compound, case, method, remark, result
Ga in place of one W atom in the top plane of the W(100) surface, -, BEEF-vdW on rescaled rev-vdW-DF2 geometries, the same calculation in rev-vdW-DF2 missed its lab check on pure metals, "ΔE_sub (Ga from GaH3(g) − 3/2 H2(g), W to W(s)) -2.78 eV; E_segr from a like site at 4.6 Å depth to this site (negative if exothermic) -2.58 eV"
"Pd_Ti in TiSi2(111) (C54 phase, Si-terminated, site depth 4.7 Å)", axis convention a < b < c, BEEF-vdW on rescaled rev-vdW-DF2 geometries, the same calculation in rev-vdW-DF2 missed its lab check on pure metals; the clean surface is partly reconstructed, substitution energy of Pd for Ti relative to bulk Pd and bulk Ti 1.70 eV
Ta_Rh defect 2.2 Å below the Rh(111) surface, -, r2SCAN+rVV10 on rescaled rev-vdW-DF2 geometries, the same calculation in rev-vdW-DF2 missed its lab check on pure metals; the slab may have a lower magnetic state, substitution energy of Ta for Rh relative to bulk Ta and bulk Rh -2.80 eV; E_segr from a like site at 4.3 Å depth to this site (negative if exothermic) -0.62 eV
Ru_Mo defect 3.0 Å below the Mo(100) surface, -, RPBE on rescaled rev-vdW-DF2 geometries, the same calculation in rev-vdW-DF2 missed its lab check on pure metals, substitution energy of Ru for Mo relative to bulk Ru and bulk Mo 0.57 eV; E_segr from a like site at 4.6 Å depth to this site (negative if exothermic) 0.18 eV
P_Ru defect 0.7 Å below the Ru(10-10) surface, structural relaxation displaces phosphorus from the site, rev-vdW-DF2, this method missed its lab check on pure metals, "ΔE_sub (P from PH3(g) − 3/2 H2(g), Ru to Ru(s)) -1.55 eV; E_segr from a like site at 4.6 Å depth to this site (negative if exothermic) -1.84 eV"
substitutional Mg on one Si site 4.5 Å below the Si-terminated IrSi(011) surface, "crystal axes b, a, c in order of increasing length", RPBE on rescaled rev-vdW-DF2 geometries, "the same calculation in rev-vdW-DF2 missed its lab check on pure metals; a whole plane shifted sideways, so it may depend on the slab's size", substitution energy of Mg for Si relative to bulk Mg and bulk Si 1.58 eV
one F atom filling a single Ni vacancy 5.0 Å beneath the Ni/Si-terminated (010) facet of NiSi, "cell edges b₀ < a₀ < c₀, F sits off the site in the optimized structure", rev-vdW-DF2, this method missed its lab check on pure metals, "E_sub (F from HF(g) − ½ H2(g), Ni to FM bulk Ni) 3.19 eV"
one sulfur atom incorporated in delta-phase Ni2Si at the silicon lattice site 3.1 Å below the (100) surface terminated by nickel, "crystal axes b, a, c in order of increasing length", rev-vdW-DF2, this method missed its lab check on pure metals; the clean slab may be magnetic, ΔE for host + H2S(g) → host with S replacing one Si + H2(g) + Si(s) 1.33 eV
S in place of one Si atom 0.6 Å below the Co/Si-terminated CoSi(100) surface, S relaxes off the site, r2SCAN+rVV10 on rescaled rev-vdW-DF2 geometries, the same calculation in rev-vdW-DF2 missed its lab check on pure metals; the slab may have a lower magnetic state; the clean slab may be magnetic, ΔE for host + H2S(g) → host with S replacing one Si + H2(g) + Si(s) 0.43 eV
Zn_Cu defect 2.1 Å below the Cu(111) surface, -, rev-vdW-DF2, this method missed its lab check on pure metals, substitution energy of Zn for Cu relative to bulk Zn and bulk Cu -0.20 eV; E_segr from a like site at 4.1 Å depth to this site (negative if exothermic) 0.01 eV
Ir(111) slab with a single I-for-Ir substitution at 2.2 Å depth, -, BEEF-vdW on rescaled rev-vdW-DF2 geometries, the same calculation in rev-vdW-DF2 missed its lab check on pure metals, "reaction energy for substituting I for Ir, consuming HI(g) and yielding ½ H2(g) and Ir(s) 3.93 eV; E_segr from a like site at 4.4 Å depth to this site (negative if exothermic) -0.46 eV"
F in place of one Si atom 4.5 Å below the Si-terminated hexagonal MoSi2(10-11) surface, F relaxes off the site, rev-vdW-DF2, this method missed its lab check on pure metals, "reaction energy for substituting F for Si, consuming HF(g) and yielding ½ H2(g) and Si(s) 3.21 eV"
substitutional Ni at the Co site 0.7 Å below the Si-terminated CoSi2(111) surface, -, BEEF-vdW on rescaled rev-vdW-DF2 geometries, the same calculation in rev-vdW-DF2 missed its lab check on pure metals; the thin clean slab is slightly more stable with its upper planes slid, "substitution energy (Ni taken from ferromagnetic solid Ni, Co returned to ferromagnetic solid Co) -0.12 eV; E_segr from a like site at 3.8 Å depth to this site (negative if exothermic) -0.15 eV"
Ni in place of one Pd atom 1.9 Å below the Pd(100) surface, -, r2SCAN+rVV10 on rescaled rev-vdW-DF2 geometries, the same calculation in rev-vdW-DF2 missed its lab check on pure metals, "substitutional defect formation energy E_f (μ_Ni from ferromagnetic bulk Ni, μ_Pd from bulk Pd) 0.30 eV"
Ir substituted at the W position in non-crystalline W2C, mean of the per-site values, PBEsol on r2SCAN geometries, not checked against measurements; a learned potential made the glass, "ΔE_sub, reference: bulk Ir, bulk W 0.37 eV"
I_Ta defect 2.2 Å below the Ta(110) surface, -, RPBE on rescaled rev-vdW-DF2 geometries, the same calculation in rev-vdW-DF2 missed its lab check on pure metals, "reaction energy for substituting I for Ta, consuming HI(g) and yielding ½ H2(g) and Ta(s) 3.04 eV; E_segr from a like site at 4.6 Å depth to this site (negative if exothermic) 0.60 eV"
substitutional W at the Ru site 4.3 Å below the Al-terminated RuAl(100) surface, -, r2SCAN+rVV10 on rescaled rev-vdW-DF2 geometries, the same calculation in rev-vdW-DF2 missed its lab check on pure metals, substitution energy of W for Ru relative to bulk W and bulk Ru 1.32 eV
Cu substituting for one Rh atom at a depth of 4.3 Å in Al/Rh-terminated RhAl(110), -, BEEF-vdW on rescaled rev-vdW-DF2 geometries, the same calculation in rev-vdW-DF2 missed its lab check on pure metals, substitution energy of Cu for Rh relative to bulk Cu and bulk Rh 2.02 eV
hafnium incorporated at one Si lattice site 2.5 Å beneath the Si-terminated (112) surface of WSi2 (tetragonal), -, RPBE on rescaled rev-vdW-DF2 geometries, the same calculation in rev-vdW-DF2 missed its lab check on pure metals, substitution energy of Hf for Si relative to bulk Hf and bulk Si 1.06 eV; E_segr from a like site at 4.4 Å depth to this site (negative if exothermic) -0.22 eV
Zn in place of one Nb atom 0.7 Å below the Si-terminated NbSi2(10-12) surface, -, rev-vdW-DF2, this method missed its lab check on pure metals, substitution energy of Zn for Nb relative to bulk Zn and bulk Nb 1.66 eV; E_segr from a like site at 4.1 Å depth to this site (negative if exothermic) -1.95 eV
substitutional Al on one Si site 1.9 Å below the Si-terminated PtSi(011) surface, "crystal axes b, a, c in order of increasing length", BEEF-vdW on rescaled rev-vdW-DF2 geometries, the same calculation in rev-vdW-DF2 missed its lab check on pure metals, substitution energy of Al for Si relative to bulk Al and bulk Si -0.56 eV; E_segr from a like site at 5.1 Å depth to this site (negative if exothermic) 0.26 eV
C in place of one Ta atom 1.2 Å below the Si-terminated TaSi2(10-12) surface, C relaxes off the site, BEEF-vdW on rescaled rev-vdW-DF2 geometries, "the same calculation in rev-vdW-DF2 missed its lab check on pure metals; metastable, as the impurity lies lower away from the site", "reaction energy for C substitution on the Ta site, consuming CH4(g) and producing 2 H2(g) and Ta(s) 4.72 eV"
Ti in place of one Al atom in the top plane of the Al/Ni-terminated NiAl(110) surface, -, r2SCAN+rVV10 on rescaled rev-vdW-DF2 geometries, the same calculation in rev-vdW-DF2 missed its lab check on pure metals, substitution energy of Ti for Al relative to bulk Ti and bulk Al 0.52 eV; E_segr from a like site at 4.2 Å depth to this site (negative if exothermic) 0.03 eV
Ru_Nb defect 2.2 Å below the Nb(110) surface, -, rev-vdW-DF2, this method missed its lab check on pure metals, substitution energy of Ru for Nb relative to bulk Ru and bulk Nb -0.69 eV; E_segr from a like site at 4.6 Å depth to this site (negative if exothermic) 0.37 eV